Simulation summary

1. InPdBa (space group C2/m, #12), (001) surface, d<sub>slab</sub> = 17.1 Å: PET-OMat-S (machine-learned potential) specific surface energy 0.3 J/m^2
2. TlSbTeO6 (space group P312), (11-20) surface, 7.9 Å film: DFT-PBEsol specific surface energy 0.8 J/m^2
3. Tl<sub>2</sub>Se<sub>5</sub> (space group C2/m, #12), (110) surface, d<sub>slab</sub> = 12.3 Å: DFT-PBEsol specific surface energy 0.2 J/m^2
4. La<sub>3</sub>Te<sub>2</sub>S (space group P-3m1, #164), (10-10) surface, d<sub>slab</sub> = 11.2 Å: SevenNet-0 (machine-learned potential) specific surface energy 0.7 J/m^2
5. FePd2Ni5 (space group I4/mmm), (100) surface, 3.6 Å film: HSE12s (remark: doubtful: it includes the strain energy of another functional's geometry) specific surface energy 1.1 J/m^2
6. Zn<sub>2</sub>Ni<sub>3</sub>W (space group P4/mmm, #123), (101) surface, d<sub>slab</sub> = 7.7 Å: r2SCAN+SOC (remark: doubtful: it includes the strain energy of another functional's geometry) specific surface energy 2.4 J/m^2
7. Sc2BiO (space group P4/nmm), (100) surface, 10.5 Å film: DFT-PBEsol specific surface energy 1.1 J/m^2
8. CuAgSr (space group P-6m2, #187), (11-20) surface, d<sub>slab</sub> = 11.2 Å: PET-OMAD-S (machine-learned potential) specific surface energy 0.8 J/m^2
9. perovskite FeNaF<sub>3</sub>, (100) surface, d<sub>slab</sub> = 11.3 Å: hybrid DFT (HSE06) specific surface energy 0.5 J/m^2
10. PdTeI (space group P4<sub>2</sub>/mmc, #131), (001) surface, d<sub>slab</sub> = 8.4 Å: rMS-RPBEl (remark: doubtful: it includes the strain energy of another functional's geometry) specific surface energy 0.1 J/m^2
11. Mg4In3Ga2 (space group C2/m), (100) surface, 9.2 Å film: DFT (r2SCAN) specific surface energy 0.6 J/m^2
12. NiLaSb (space group P6<sub>3</sub>/mmc, #194), (11-20) surface, d<sub>slab</sub> = 10.9 Å: WC (remark: doubtful: it includes the strain energy of another functional's geometry) specific surface energy 1.3 J/m^2